Calculated properties

monoclinic Au6Cs2Se3S (space group Cm), using the Fr2Au6Se3S cell parameters / RS-DDH / computed direct band gap 2.767 eV
trigonal Ge6STe5 (space group P-3m1) / HSE06 hybrid DFT / computed direct band gap 0.460 eV
trigonal InZnTlCl6 (space group P312) / optB88-vdW / computed direct band gap 2.936 eV
Ca3S2Se (space group P-3m1), -1.2% biaxial strain in the (10-10) plane / r²SCANh / computed direct band gap 3.896 eV